First-principles data

1. wurtzite gallium(III) nitride, Ti interstitial (Ti(i)), charge +2, spin 1, about C3v symmetry, nucleus: Ga with 4 N at 1.93 to 2.00 Å, 3.94 Å from the atom with the most spin, mean of 3 alike: DD-PBE0 on HSE06 geometries e²qQ/h for ⁶⁹Ga 15.4 MHz, Voronoi spin population of the atom 0.001 electrons